DFT results

DFT (PBEsol) run on MgZrRuIn (P4mm), (110) surface, 4.6 Å film finished: electron work function = 4.1 eV
r2SCAN meta-GGA run on hexagonal-diamond germanium (11-20) surface, 4.0 Å film, hydrogen-capped finished: theoretical electronic band gap = 3.0 eV
DFT (PBEsol) run on cobalt nickel silicide Co3NiSi8 (P-1), Al_Si center (next to 2 Co and 2 Ni), 1 in 24 finished: lattice parameter along the a axis = 3.773 Å, length of lattice vector b = 6.521 Å, c-axis length = 6.538 Å, mean dopant-site bond length (CN = 4) = 2.372 Å, per-atom volume change ΔV/V0 = 0.643 %
DFT-LDA run on palladium selenide Pd4Se (P-421c), (001) facet, 5.6 Å film (remark: doubtful: it includes the strain energy of another functional's geometry) finished: γ_surf = 1.5 J m⁻²
PBE+D3(BJ) run on 6R-tantalum disulfide (R3m), 2D sheet, 3 layers finished: cleavage energy = 0.7 J m⁻²
PET-OMat-S (machine-learned potential) run on lithium orthothioborate (Pnma), Si_B center, 1 in 4 finished: substitution energy = 0.7 eV
DFT (PBEsol) run on LaPtIn intermetallic (P-62m), (10-10) facet, 13.2 Å film finished: DOS within ~0.2 eV of EF = 0.778 states/eV per atom
DFT-LDA run on wurtzite zinc oxide, N_O center, 1 in 18 (remark: doubtful: the moment doesn't fit the electron count, so bands are partly filled on this k-mesh) finished: net spin magnetisation per cell = 0.850 μB, highest spin magnetic moment among all atomic sites = 0.230 μB